compound & symmetry & system & functional & remark & result \\
\hline
oxygen vacancy in amorphous In–Ga–O (In:Ga = 1:2) & - & mean over samples & r2SCAN & a learned potential made the glass; not checked against measurements; the RPA puts such levels lower in energy & transition level below conduction band (+2/0, between each charge's most stable site) -0.33 eV \\
low quartz (SiO$_2$) & - & Si self-interstitial, net spin 0 μB at charge +2 and 1 μB at charge +1, in a metastable form at charge +1 & HISS & other motions may carry the capture; one vibration describes it poorly; such barriers missed their lab check, and real ones can be far lower & Marcus capture barrier (hole capture at charge +1) 2.10 eV \\
vitreous Al$_2$O$_3$ & - & one Ar atom, at one cell's lowest site, centred 2.3 Å from the nearest atom of the undisturbed glass, closest contact Ar to Al 2.47 Å, at rest & r2SCAN+rVV10 & a learned potential made the glass & Bader charge of Ar -0.05 e; largest displacement of an atom of the glass 0.32 Å; strain energy of the glass 0.49 eV \\
N segregated to the coincidence interface between Ir(111) and Ti(0001) & - & one solute atom per 1.02 nm², matched at 16:13 surface cells, rotated by 13.9°, Ti strained by 2.7% and 2.7% & PBEsol & the same calculation in r2SCAN missed its lab check; an idealized interface, with no sites tried inside the Ti; the interface's composition is only metastable; a lower structure may exist; the conductor would break within itself first & Rice-Wang change in the work of separation per solute atom (negative if embrittling) (solute on the Ti fracture surface) -1.13 eV \\
initially bare cubic TaN(100), after replacing 1.3 N per nm² by 3 F each & - & 0.77 nm² cell & r2SCAN+rVV10 & from a provisional projection; r2SCAN+rVV10's magnetism here may be an artefact; the starting surface has a lower form & mean ICOHP of the intact back bonds to N before the modification (surface Ta bonded to 1 F of the added atoms) -4.11 eV; mean ICOHP of the intact back bonds to N after the modification (surface Ta bonded to 1 F of the added atoms) -3.86 eV \\
isolated neutral Br–Au atom pair & - & lowest electronic state found, classical scattering by the repulsive part of the potential, by centre-of-mass energy & scalar-relativistic ωB97M-V & not checked against measurements & momentum-transfer cross section (at 100 eV) 4.93 Å²; momentum-transfer cross section (at 300 eV) 3.25 Å²; momentum-transfer cross section (at 1000 eV) 1.87 Å²; momentum-transfer cross section (at 3000 eV) 1.03 Å² \\
L12 Al3Sc & Pm-3m & Cu on Al's site & PBEsol & not checked against measurements & lowest principal value of the elastic dipole (positive if it expands the crystal) -3.3 eV; middle principal value of the elastic dipole (positive if it expands the crystal) -1.8 eV; highest principal value of the elastic dipole (positive if it expands the crystal) -1.8 eV \\
gaseous ZnEtPh & - & name: ethyl(phenyl)zinc & ωB97M-V without VV10//ωB97X-D3(BJ) & - & dipole moment 0.29 D \\